Calculated properties

1. amorphous In-Ga-Zn oxide (In:Ga:Zn = 1:2:1), O atom (neighbours Ga at 1.86 Å (which has 3 O), Ga at 1.95 Å (4 O), In at 2.16 Å (5 O); 1.93 Å from the defect) at an O vacancy holding one H (charge 0; as H on metal; the missing O was bonded to 1 In, 1 Ga and 1 Zn; nearest metals In at 2.0 Å, Zn at 2.1 Å, Ga at 2.5 Å, Ga at 3.2 Å and Zn at 3.5 Å): r2SCAN (remark: a learned potential made the glass; this form is never the stable one in HSE06) net s spin on the atom (in its PAW sphere) 0.003 electrons, net p spin on the atom (in its PAW sphere) 0.068 electrons
2. interstitial Co in organosilicate glass (SiCOH) with a CH3/Si ratio of 2/3, Fermi level at mid-gap: HSE06 on r2SCAN geometries (remark: not checked against measurements; the glass is a bond-switching model; a higher charge may be more stable) most stable charge state 1 e
3. step in which adsorbed CHCHCHCHCHO and adsorbed O react to give adsorbed CHCHCHCCHO and adsorbed OH on Cu(111): harmonic transition-state theory on optB88-vdW//rev-vdW-DF2 (remark: the same calculation in rev-vdW-DF2 missed its lab check on barriers) log10 of the forward rate constant in s⁻¹ (200 °C, per site at unit coverages) 4.7, log10 of the forward rate constant in s⁻¹ (300 °C, per site at unit coverages) 6.2, log10 of the forward rate constant in s⁻¹ (400 °C, per site at unit coverages) 7.3, log10 of the backward rate constant in s⁻¹ (300 °C, per site at unit coverages) 4.8
4. C in Fd-3m, Y on C's site, neutral, 1 unpaired electron, 1e20 defects/cm³: PBEsol (partly with r2SCAN force constants) + T-matrix and Boltzmann transport (remark: the same calculation in r2SCAN missed its lab check; leaves out scattering by the defect's spin or reorientation; from a small supercell, whose images affect the defect strongly; rough, as an atom is too loosely held to be harmonic; rough, as its distortion may be an artifact of one k-point) mean phonon-defect scattering rate from the mass change alone (4 THz) 2.9 ns⁻¹, mean phonon-defect scattering rate from the mass change alone (6 THz) 32 ns⁻¹, mean phonon-defect scattering rate from the mass change alone (8 THz) 480 ns⁻¹, mean phonon-defect scattering rate from the mass change alone (12 THz) 140 ns⁻¹, mean phonon-defect scattering rate from the mass change alone (16 THz) 65 ns⁻¹, mean phonon-defect scattering rate from the mass change alone (24 THz) 79 ns⁻¹